First-principles data

According to an optimally tuned hybrid (PBE-based, with a spin-orbit correction), TlBa2NbO6 (R-3) has a theoretical lowest direct band gap minus fundamental band gap from the optimally tuned hybrid of 0.30 eV.
According to r²SCAN+rVV10, YPO₄·H₂O (P3₂, #145) has a heat of formation of -2.57 eV atom⁻¹.